DFT results

compound	symmetry	system	theory	length of lattice vector a [Å]	cell length b [Å]	c lattice constant [Å]	density ρ [g/cm³]	average nearest-neighbour interatomic distance [Å]	shortest bond length from Te to its first coordination sphere [Å]
orthorhombic Mo2STe3	Imm2	+0.5% biaxial strain in the (010) plane	r2SCAN+rVV10	3.460	28.21	5.967	6.920	2.621	2.702